{"formula": "low-cristobalite SiO2(101) carrying 4.9 single silanol (≡Si–OH) sites per nm²", "case": "etch step (*O)3SiF + HF(g) + iPrOH(g) → (*O)2SiF2 + *OH + CH3(CH(CH3)(OH))(g) (HF breaking the Si-O back bond, with iPrOH as the proton's relay), simulation cell of 1.63 nm²", "xc": "HSE06-D3(BJ)//r2SCAN+rVV10 with a CCSD(T) cluster correction", "remark": "r2SCAN+rVV10 missed its lab check on barriers; a better way to the gas may need less; a higher saddle may lie on the way; a lower path may exist", "maximum energy increase from any state to any later state along the reaction path, counting desorption [eV]": 1.59}
{"formula": "Ru at the coincidence interface between Cu(111) and bcc Ta(110)", "case": "one solute per 0.78 nm² of interface, lattice-matched at 14:10 surface cells with a 10.2° twist, mismatch strain of 3.1% and -2.7% taken up by Ta", "xc": "GGA-PBEsol", "remark": "not checked against measurements; an idealized interface, with no sites tried inside the Ta", "min E_seg vs. substitutional solute in bulk Cu (E_seg < 0: segregation favored) [eV]": -1.18}
{"formula": "rutile cell of 8 TiO2 formula units with 1 Ti replaced with Al and 1 H inserted interstitially", "case": "lowest-energy ordering identified, epitaxial (001) film strained biaxially by -2%, P1, parent rutile axes with a ≤ b", "xc": "DFT-LDA", "remark": "the same calculation in PBEsol on the r2SCAN+rVV10 structure missed its lab check", "electronic dielectric constant along a": 6.66, "ε∞ (E ∥ b)": 6.77, "high-frequency relative permittivity parallel to the c axis": 7.56}
{"formula": "a-InGaZnO4 at a low density of 4.75 g/cm³", "case": "O atom (bonded to 1 In, 1 Ga and 2 Zn; 3.39 Å from the defect) at interstitial H (charge +1; as a hydroxyl; nearest metals Zn at 2.3 Å, Zn at 2.4 Å, In at 2.6 Å, Zn at 2.7 Å and Ga at 2.9 Å)", "xc": "LAK on r2SCAN geometries", "remark": "such values missed their lab check; a learned potential made the glass", "¹⁷O NMR quadrupolar coupling parameter C_Q [MHz]": -2.79}
{"formula": "gas-phase dissociative electron attachment e⁻ + Ti(SiH3)(OMe)3 → Ti(OMe)3 + SiH3⁻", "xc": "r2SCAN-D4//ωB97X-D3(BJ)", "remark": "not checked against measurements", "thermodynamic threshold (T = 0 K) [eV]": 0.83}
{"formula": "the gas-phase ion-pair formation e⁻ + HfH2F2 → HfHF2⁺ + H⁻ + e⁻", "xc": "CCSD(T)//ωB97X-D3(BJ)", "remark": "not checked against measurements", "thermodynamic threshold (T = 0 K) [eV]": 10.39}
{"formula": "t-ZrO2 (001) slab in vacuum (P42/nmc, 6 cation layers)", "case": "nitrogen incorporated at both surfaces, 1 × (2 N replacing 3 O) per side in each 26 Å² surface cell, axes of the 3.6 × 3.6 × 5.2 Å cell", "xc": "LDA on r2SCAN+rVV10 geometries", "remark": "not checked against measurements; it may have no barrier to the lower form; only metastable", "E_surf (mean of both faces, relative to the crystal and free NH3 and H2O at 0 K) [J/m^2]": 5.24, "ΔE vs. bulk m-phase (P21/c) and free NH3 and H2O at 0 K [meV per cation]": 1463.4, "substitution energy relative to the bare film per 3 O replaced with 2 N, with NH3 as reactant and H2O as product (negative if favourable) [eV]": 5.768, "size of the vacuum-level shift from one face to the other [eV]": 0.01}
{"formula": "gaseous In(CF3)⁻", "case": "doublet, anion of: (trifluoromethyl)indium", "xc": "ωB97X-D3(BJ)", "indium–carbon distance [Å]": 2.398}
{"formula": "the reaction CH3CH2CHC* → CH3CHCHC* + H* on Al/Sc-terminated Al3Sc(111)", "xc": "RPBE//rev-vdW-DF2", "remark": "not checked against measurements", "reaction energy relative to isolated adsorbed species, without coadsorbate interactions [eV]": 0.42}
{"formula": "MoI4 on Mo(321)", "xc": "RPBE//rev-vdW-DF2", "remark": "the same calculation in rev-vdW-DF2 missed its lab check on binding energies; some starts fell apart, so it may be short-lived", "adsorption Gibbs free energy ΔG_ads(T, p) at T = 200 °C and p = 10 Pa, harmonic approximation [eV]": -3.06, "adsorption Gibbs free energy ΔG_ads(T, p) at T = 300 °C and p = 10 Pa, harmonic approximation [eV]": -2.77, "adsorption Gibbs free energy ΔG_ads(T, p) at T = 400 °C and p = 10 Pa, harmonic approximation [eV]": -2.47}
{"formula": "MoNCl4 adsorbed on Mo/N-terminated β-Mo2N(001)", "xc": "rev-vdW-DF2", "remark": "this method missed its lab check; some starts fell apart, so it may be short-lived", "E_f (vs. Mo(s), HCl(g), NH3(g), H2(g)) [eV]": -5.92}
{"formula": "O vacancy near the interface of monoclinic HfO2(001) on amorphous SiO2", "case": "2.2 Å into the amorphous SiO2 from interface 1, total charge 0, reaction: Si-Si + H2O → Si-OH + H-Si", "xc": "r²SCAN", "remark": "one path at one site in one model; a route with other bond changes is lower; an end point may not be fully relaxed; may include a change elsewhere in the stack; not checked against measurements", "barrier for the forward reaction [eV]": 1.52, "back-reaction barrier, Eb,rev [eV]": 2.62}
{"formula": "zinc-blende GeSi", "sg": "F-43m", "case": "Mn on Ge's site, ordered model, neutral, 3 unpaired electrons", "xc": "HSE", "remark": "rough, as its electronic state depends on the k-points", "minimum principal value of the onsite force-constant tensor Φii of the manganese atom [eV/Å²]": 7.2, "Mn self-force constant in the principal direction of intermediate stiffness [eV/Å²]": 7.2, "largest eigenvalue of the on-site force-constant matrix of Mn [eV/Å²]": 10.7}
{"formula": "CH2CHCHCHO adsorbed on Rh(211)", "xc": "rev-vdW-DF2", "minimum adsorbate–surface C–Rh distance [Å]": 2.12, "minimum adsorbate–surface O–Rh distance [Å]": 2.02, "longest C–C bond in the adsorbed species [Å]": 1.45, "C–O bond length in the adsorbate [Å]": 1.32}
{"formula": "non-crystalline In–Ga–Zn oxide with [In]:[Ga]:[Zn] = 2:1:1", "case": "Ga atom (bonded to 5 O; 3.56 Å from the defect) at interstitial H (charge +1; as a hydroxyl; nearest metals Zn at 2.5 Å, In at 2.6 Å, In at 2.7 Å, In at 2.9 Å and In at 3.2 Å)", "xc": "r²SCAN", "remark": "such values missed their lab check; a learned potential made the glass", "C_Q (e²qQ/h) of ⁷¹Ga [MHz]": 13.0, "EFG asymmetry parameter η": 0.61}
{"formula": "a Si dangling bond (backed by three C) near the interface of nitrided SiO2 on the polar faces of 4H-SiC", "case": "0.7 Å into the 4H-SiC from interface 1, the Si face, (0001), of 4H-SiC against nitrided SiO2, total charge 0, reaction: Si• + HF → Si-F + H", "xc": "HISS", "remark": "one path at one site in one model; the products have a lower arrangement; not checked against measurements", "formation energy of the final state from the neutral dangling bond and gas-phase HF [eV]": 0.08}